| Formula | Symmetry | Case | Theory | Remark | Result |
|---|---|---|---|---|---|
| CaRh6Si4 | P-6m2, hexagonal | - | r2SCAN | - | elongation of the equilibrium morphology 1; ECS flatness 1.076; relative area of the most exposed facet family in the Wulff construction 44 %; area-weighted mean surface energy from the Wulff construction 1.96 J/m^2; formation energy E_f of 5 nm NPs -0.740 eV per atom; sphericity of the Wulff shape 0.96 |
| Sr3Lu4O9 | R32 | - | r2SCAN | - | shear modulus 57 GPa; Young's modulus E 150 GPa |
| Ca15Cu16ZnO32 | C2/m, monoclinic | - | r²SCAN+U | - | heat of formation -1.98 eV per atom |
| Zn8Ta15MoN32 | P1, triclinic | - | r2SCAN | - | max. atomic moment 0.33 μ_B; magnetisation μ_0M 0.00 T; energy change from FM to the most stable non-FM ordering -10 meV per magnetic atom |
| Hf2NiGa3 | Cm | (20-1) surface | r2SCAN | on the first side of (20−1), with the saddle 0.88 eV below the gas | r2SCAN CO(g) dissociative chemisorption barrier 0.00 eV |
| Na4CrO4 | P-1, triclinic | - | r2SCAN | - | calculated band gap 1.57 eV |
| RbPbI3 (rubidium triiodoplumbate) | Pnma, orthorhombic | - | DD-r²SCANH with spin-orbit coupling | - | calculated band gap 3.13 eV |
| SrFe2(P2O7)2(112) surface | P-1, triclinic | - | r²SCAN+U+rVV10 | - | ionization potential (IP) 7.81 eV |
| PbAlO(BO3) | Pnma, orthorhombic | - | HSE06 | - | electron Fermi-surface complexity factor calculated with the HSE06 hybrid functional 5; m_e* (HSE06, lightest direction) 0.62 mₑ; m_e* (HSE06, heaviest direction) 2.10 mₑ; HSE06 minimum direct CB1–CB2 splitting near the CBM 0.33 eV; assured electron Fermi-surface complexity factor N_v*K* at the HSE06 level 5; assured electron density-of-states effective mass (HSE06) 3.22 mₑ |
| La15Ni20P20O10Cl | I4, tetragonal | spin-unpolarized | r2SCAN | - | heat of formation -1.67 eV per atom |
| Fe3ZrO8 | Immm, orthorhombic | - | r2SCAN | - | max. atomic moment 3.20 μ_B; magnetisation μ_0M 0.00 T; energy change from FM to the most stable non-FM ordering -104 meV per magnetic atom |
| AgAlSnSe4 | I-4, tetragonal | - | r2SCAN | - | magnetic moment 0.00 Bohr magnetons per atom |
| Ti2VO6 | P42/mnm | - | r²SCAN+U+rVV10 | - | ρ_calc 4.40 g/cm^3; decomposition energy ΔE_d (compound minus competing phases) 19 meV/atom |
| AgInAl4Se8(100) surface | F-43m, cubic | - | r2SCAN | - | surface energy γ 0.35 J/m^2 |
| Li3Sc5Te8(01-15) surface | R-3m, rhombohedral | - | r²SCAN+rVV10 | - | surface energy γ 0.65 J/m^2 |
| α-mercury(II) sulfide | - | Na_Hg | r²SCAN+rVV10, against HSE06's band edges | - | trap depth of the deepest defect level, relative to the nearest band edge 0.30 eV; donor level below the CBM 1.91 eV; dopant acceptor ionisation energy from the valence-band edge 0.30 eV |
| Mg3In2Ge3 | Pnma, orthorhombic | - | r2SCAN | - | heat of formation -0.06 eV per atom |
| Mg2TeS(110) surface | I-42d, tetragonal | - | r2SCAN | - | surface energy γ 0.49 J/m^2 |
| Zr2Se3(10-1) surface | C2/m, monoclinic | - | r2SCAN | - | surface energy γ 0.48 J/m^2 |
| Zn2GeSe4 | I-42m, tetragonal | - | G0W0 with spin-orbit coupling | - | calculated band gap 2.76 eV |
| Hf4CN3 | R-3m, rhombohedral | Al_i | r2SCAN | with one N atom pushed out of its site | insertion voltage for a single Al atom -2.65 V; excess volume of the cell with one added Al atom over the pristine cell 24.4 Å^3 |
| V3MoO6 | R3, rhombohedral | - | r2SCAN | - | calculated band gap 0.06 eV |
| Sc2Mn3Co | Cmcm | - | r2SCAN | - | incompressibility 85 GPa |
| Hf3Te4(21-30) surface | P63/m, hexagonal | - | r2SCAN | - | surface energy γ 0.69 J/m^2 |
| YAlSe3 | Pm, monoclinic | - | TASK | - | calculated band gap 2.82 eV |
| ScNi4As2 | P42/mnm | - | r2SCAN | - | ρ_calc 7.75 g/cm^3; decomposition energy ΔE_d (compound minus competing phases) -19 meV/atom; cohesive energy of the solid 4.66 eV per atom; N(E_F) 0.63 per eV per atom |
| BaReN3 | C2/c | - | r2SCAN | - | heat of formation -0.68 eV per atom |
| Sr8Pd23AuO32 | I-4m2, tetragonal | - | r2SCAN | - | V/N 12.5 A^3/atom |
| Li3Sr2Ge5(101) surface | Ibam, orthorhombic | - | r2SCAN | - | surface energy γ 0.62 J/m^2 |
| SrLa2O4 | Fd-3m, cubic | - | HSE06 | - | calculated band gap 5.16 eV |
| MgHgCd2S4 | I-42m, tetragonal | - | the study of doping limits (r²SCAN+rVV10, against HSE06's band edges) | - | depth of the n-type pinning level below the bottom of the conduction band -0.16 eV; p-type Fermi level limit above E_v 0.31 eV |
| Sr4Al6O13 | I-43m, cubic | start: r²SCAN, carriers: electrons | G0W0@r²SCAN, with spin-orbit coupling where it matters, averaged at 300 K, over all directions | - | average electron effective mass (G0W0) 0.41 mₑ |